| crystal | symmetry | system | functional | result |
|---|---|---|---|---|
| rocksalt HfN | Fm-3m | -1.5% biaxial strain in the (001) plane, other dimensions held | PET-OMat-S (machine-learned potential) | strain energy per atom 10.99 meV per atom; average in-plane stress (σ_xx + σ_yy)/2 (tensile > 0) -10.55 GPa |
| Mg2Zn3O5 | R3m | -2.4% biaxial strain in the (0001) plane | rigid-ion Morse (force field) | strain energy per atom 10.47 meV per atom; average in-plane stress (σ_xx + σ_yy)/2 (tensile > 0) -6.045 GPa |
| AgCuTa2O6 | R32 | +1% uniaxial strain along [0001], other dimensions held | DFT (PBEsol) | strain energy per atom 0.819 meV per atom; uniaxial stress σ (positive in tension) 2.796 GPa |
| ZnCd3S4 | Cm | +3% uniaxial strain along [001], other dimensions held | DFT (PBEsol) | strain energy per atom 5.480 meV per atom; uniaxial stress σ (positive in tension) 2.712 GPa |
| HfCs2S3 | P21/m | -2.25% uniaxial strain along [001] | DFT (PBEsol) | strain energy per atom 2.051 meV per atom; uniaxial stress σ (positive in tension) -0.974 GPa |
| Al2Ni3Ti3 | Pm | +2% uniaxial strain along [001] | PET-OMat-S (machine-learned potential) | strain energy per atom 2.490 meV per atom; uniaxial stress σ (positive in tension) 2.783 GPa |
| Fe5Pt2Ni4Ag | Pmm2 | +1.5% shear strain between [010] and [001] | MACE-MPA-0 (machine-learned potential) | strain energy per atom 1.000 meV per atom; σ_shear 1.665 GPa |
| Ga3InO6 | Cm | -3% uniaxial strain along [100] | PET-OMat-S+D3(BJ) (machine-learned potential) | strain energy per atom 4.470 meV per atom; uniaxial stress σ (positive in tension) -4.010 GPa |